Compound  Symmetry  Functional  Formation energy [eV/atom]
Ba₂PrTaO₆  R-3  DFT (r2SCAN)  -3.36
Sr₁₁Cu₁₂MgSc₁₂Se₃₆  Imm2  DFT (r2SCAN)  -1.65
CdIn₂S₄  Fd-3m  DFT (r2SCAN)  -0.82
Sb4Te2S  R-3m  r²SCAN+rVV10  -0.12